When a neutral interstitial H atom (H_i) in Mg3Pd12Ag (space group No. 123) (supercell size: 32 atoms) is calculated with HSE06, the electronic density of states near the Fermi level (within about 0.4 eV) is 0.617 states/eV per atom.
When a neutral Zn-on-Ir antisite (Zn_Ir) (next to 4 Ir, 6 Ti and 2 Zn) in Ti5Ir6Zn (space group No. 12) (supercell size: 24 atoms) is calculated with PBEsol, the electronic density of states near the Fermi level (within about 0.4 eV) is 0.716 states/eV per atom.
We ran HSE06 on a neutral In-on-Te antisite (In_Te) (site 1 of 3) in ordered In0.6Ga0.4Te (space group No. 12) (supercell size: 30 atoms) and found that its electronic density of states near the Fermi level (within about 0.4 eV) is 0.302 states/eV per atom.
When Pt substituting for Cu (Pt_Cu) (site 2 of 6) in Cu15In4 (space group No. 123) (6.67% Pt-doped) is calculated with OFR2, the electronic density of states near the Fermi level (within about 0.4 eV) is 0.303 states/eV per atom.
When Co2Rh3NiAl6 (space group Immm) is calculated with HISS, the electronic density of states near the Fermi level (within about 0.4 eV) is 0.283 states/eV per atom.
We ran r²SCAN on a neutral vacant C site (Va_C) (site 3 of 7) in Hf4Zr4C7N (space group No. 8) (supercell size: 48 atoms) and found that its electronic density of states near the Fermi level (within about 0.4 eV) is 0.184 states/eV per atom.
When Ir substituting for Co (Ir_Co) in LaCoAl (space group No. 57) (1-in-8 replacement) is calculated with HISS (remark: doubtful: it relaxed to a cell whose proportions differ from the given one's by over 8%), the electronic density of states near the Fermi level (within about 0.4 eV) is 0.315 states/eV per atom.
When a neutral vacant S site (Va_S) (4-fold site) in Nb4GaS8 (space group No. 216) (supercell size: 26 atoms) is calculated with GFN1-xTB (tight binding), the electronic density of states near the Fermi level (within about 0.4 eV) is 0.921 states/eV per atom.
When a neutral Ta-on-Sr antisite (Ta_Sr) (site 1 of 2) in Sr3TaTi2O9 (space group No. 164) (supercell size: 45 atoms) is calculated with HSE06, the electronic density of states near the Fermi level (within about 0.4 eV) is 0.161 states/eV per atom.
We ran HSE06 on a neutral vacant Ni site (Va_Ni) in Ir2Ni (space group No. 62) (supercell size: 24 atoms) and found that its electronic density of states near the Fermi level (within about 0.4 eV) is 0.896 states/eV per atom.
When a neutral Ta vacancy (site 2 of 2) in Ta2TiC3 (space group P-3m1) (48-atom cell) is calculated with TM, the electronic density of states near the Fermi level (within about 0.4 eV) is 0.267 states/eV per atom.
When Zr substituting for Ti (Zr_Ti) (site 1 of 2) in Ti4MoC5 (space group No. 166) (25% Zr-doped) is calculated with PBEsol, the electronic density of states near the Fermi level (within about 0.4 eV) is 0.282 states/eV per atom.